Simulation summary

Crystal  Symmetry  System  Theory  Remark  Result  observed
OsPS  P21/c  -  r²SCAN + spin-orbit coupling  The undoped crystal's own electrons and holes change the coefficient by 10 μV/K or more up to 10¹⁹ per cm³ at 900 K, and the second set's often at heavier doping and lower temperature too. Those values hang on the gap, and on giving electrons and holes the same relaxation time. r2SCAN usually makes a gap too narrow. HSE06 gives these bands a gap of 1.56 eV  electrical conductivity per relaxation time σ/τ of the undoped material in its most conductive direction at 600 K 0.0011 ×10¹⁸ per Ω m s; electrical conductivity per relaxation time σ/τ of the undoped material in its most conductive direction at 900 K 0.050 ×10¹⁸ per Ω m s; undoped electrical conductivity over relaxation time along the second principal axis at 600 K 0.00080 ×10¹⁸ per Ω m s; undoped electrical conductivity over relaxation time along the second principal axis at 900 K 0.037 ×10¹⁸ per Ω m s; smallest eigenvalue of the σ/τ tensor at zero doping and 600 K 0.00039 ×10¹⁸ per Ω m s; smallest eigenvalue of the σ/τ tensor at zero doping and 900 K 0.019 ×10¹⁸ per Ω m s  -
MgGa2I8  C2/m  -  r²SCAN+rVV10  -  mean onsite force constant of the magnesium atoms 55 N/m; mean onsite force constant of the gallium atoms 145 N/m; mean onsite force constant of the iodine atoms 65 N/m  -
Rb2LiRhBr6  P-3m1  -  r²SCAN+rVV10  -  Rb phonon band center 57 cm-1; Li phonon band center 254 cm-1; Rh phonon band center 192 cm-1; Br phonon band center 108 cm-1  -
half-Heusler TiIrAs  -  -  r²SCAN  -  highest phonon frequency ω_max 315 cm-1; zone-center wavenumber νLO of the highest longitudinal mode 290 cm-1; mean phonon frequency 198 cm-1; Debye temp. (from avg. phonon frequency) 380 K; largest phonon DOS gap 35 cm-1; zero-point energy 36.9 meV/atom  -
Ba3Si6O12N2  P-3  -  r²SCAN  -  Ba RMS displacement per axis at 298 K 0.095 angstrom; Si RMS displacement per axis at 298 K 0.068 angstrom; O RMS displacement per axis at 298 K 0.091 angstrom; N RMS displacement per axis at 298 K 0.078 angstrom  -
BaLaGaO4  P212121  -  r²SCAN  -  formation energy relative to the convex hull 0.0 meV/atom; energy of cohesion 5.87 eV/atom; calculated density 6.33 g/cm3  -
weberite Pb2Sb2O7  Ima2  hole transport  r²SCAN + spin-orbit coupling  -  maximum PF/τ at 300 K 12 ×10¹⁰ W/(m K² s); maximum PF/τ at 600 K 16 ×10¹⁰ W/(m K² s); maximum PF/τ at 900 K 16 ×10¹⁰ W/(m K² s)  -
KZn4Sb3O12  R3  -  r²SCAN  -  Kurtz–Perry effective second-harmonic generation coefficient dKP 1.15 pm/V; maximum second-order NLO coefficient d for co-polarized fundamental and SH waves 1.67 pm/V; Miller δ 0.056 pm/V  -
β-MgSO4  -  at a temperature of 600 K  r²SCAN  -  ω at 50% κph accumulation (100 nm grains) 80 cm-1; ω at 90% κph accumulation (100 nm grains) 240 cm-1  -
BaAgP  P6_3/mmc  at a temperature of 300 K  r²SCAN+rVV10  -  cubic anharmonic force as a percentage of the harmonic force at classical thermal displacements 21; 100 × τ_4ph⁻¹/τ_total⁻¹ for heat-carrying modes 13; percentage contribution of tunneling to thermal conductivity 2  -
Ga3AsTeSe2  Cm  -  r²SCAN+rVV10 and r²SCAN  -  maximum TSM electromechanical coupling k² 0.9 %; maximum clamped-film piezoelectric constant e31,f 0.17 C m⁻²; highest figure of merit for piezoelectric energy harvesting 0.28 GPa  -
La3MnInS7  P6_3  at a temperature of 300 K  r²SCAN  -  cutoff frequency for 50% of the phonon heat transport 32 cm-1; cutoff frequency for 90% of the phonon heat transport 72 cm-1  -
TaPd2  Immm  -  r²SCAN  -  Ta RMS displacement per axis at 0 K 0.030 angstrom; Pd RMS displacement per axis at 0 K 0.035 angstrom  -
BiCuSnS4  Imma  -  HSE06 + spin-orbit coupling  -  σa/τ (undoped, 300 K) 0.011 ×10¹⁸ per Ω m s; σa/τ (undoped, 600 K) 0.48 ×10¹⁸ per Ω m s; σa/τ (undoped, 900 K) 2.0 ×10¹⁸ per Ω m s; σb/τ (undoped, 300 K) 0.0076 ×10¹⁸ per Ω m s; σb/τ (undoped, 600 K) 0.35 ×10¹⁸ per Ω m s; σb/τ (undoped, 900 K) 1.5 ×10¹⁸ per Ω m s  -
C40 TiSi2  -  -  r²SCAN  -  compressive thermal stress along a per unit temperature rise in a fixed cell at 300 K 4.2 MPa/K; temperature derivative of thermal pressure in the b direction at 300 K 4.2 MPa/K; c-axis thermal pressure coefficient at 300 K 4.2 MPa/K  -
K2TiO3  Cmcm  hole transport  HSE06 + spin-orbit coupling  -  maximum PF/τ at 300 K 17 ×10¹⁰ W/(m K² s); maximum PF/τ at 600 K 36 ×10¹⁰ W/(m K² s); maximum PF/τ at 900 K 43 ×10¹⁰ W/(m K² s)  -
ZrSe2S  P2_1/m  at a temperature of 600 K  r²SCAN+rVV10  -  phonon thermal conductivity in the a direction inside one 100 nm grain 2.0 W/(m K); lattice thermal conductivity along the b axis within a single 100 nm grain 4.6 W/(m K); phonon thermal conductivity in the c direction inside one 100 nm grain 0.39 W/(m K)  -
GeAs4Se8  F-43m  hole transport  r²SCAN + spin-orbit coupling  The undoped crystal's own electrons and holes change the coefficient by 10 μV/K or more up to 10¹⁸ per cm³ at 600 K and up to 10¹⁹ at 900 K, and the second set's often at heavier doping and lower temperature too. Those values, of which some even have their sign reversed, hang on the gap, and on giving electrons and holes the same relaxation time. r2SCAN usually makes a gap too narrow. HSE06 gives these bands a gap of 0.85 eV  maximum PF/τ at 300 K 23 ×10¹⁰ W/(m K² s); maximum PF/τ at 600 K 47 ×10¹⁰ W/(m K² s); maximum PF/τ at 900 K 66 ×10¹⁰ W/(m K² s)  -
Ba2S3  I41md  -  r²SCAN+rVV10  -  relative change in cell parameter a (%) for a relative volume change of 1% 0.44; percent change in lattice parameter c per 1% change in volume 0.11  -
Cs2NaVF6  C2/m  -  r²SCAN+U  -  rms displacement of V along the a axis at 298 K 0.096 angstrom; RMS atomic displacement (V, b axis, 298 K) 0.095 angstrom; u_rms,∥c(V, 298 K) 0.093 angstrom; rms displacement of F along the a axis at 298 K 0.134 angstrom; RMS atomic displacement (F, b axis, 298 K) 0.132 angstrom; u_rms,∥c(F, 298 K) 0.134 angstrom  -
CdCl2-type NiCl2  -  at a temperature of 600 K  r²SCAN+U+rVV10  -  cubic anharmonic force as a percentage of the harmonic force at classical thermal displacements 26; 100 × τ_4ph⁻¹/τ_total⁻¹ for heat-carrying modes 13; percentage contribution of tunneling to thermal conductivity 3  -
Cu3VSe4  P-43m  -  r²SCAN + spin-orbit coupling  The undoped crystal's own electrons and holes change the coefficient by 10 μV/K or more up to 10¹⁸ per cm³ at 900 K, and the second set's often at heavier doping and lower temperature too. Those values hang on the gap, and on giving electrons and holes the same relaxation time. r2SCAN usually makes a gap too narrow. HSE06 gives these bands a gap of 1.69 eV  intrinsic Seebeck coefficient at 600 K with DOS scattering 773 μV K⁻¹; intrinsic Seebeck coefficient at 900 K with DOS scattering 542 μV K⁻¹  -
Al2O3  Pbca  at a temperature of 300 K  r²SCAN  -  lattice contribution to the thermal conductivity parallel to a 22 W/(m K); b-axis lattice thermal conductivity 18 W/(m K); lattice thermal conductivity κl in the c direction 18 W/(m K)  Al2O3 (corundum, R-3c): thermal conductivity = 0.3 W/(cm K) (in the basal plane, 298 K); Al2O3 (α, corundum, R-3c): thermal conductivity = 33 W/(m K) (single crystal, along c, undoped)
MgIr2O6  P4_2/mnm  -  r²SCAN  -  relative change in cell parameter a (%) for a relative volume change of 1% 0.40; percent change in lattice parameter c per 1% change in volume 0.21  -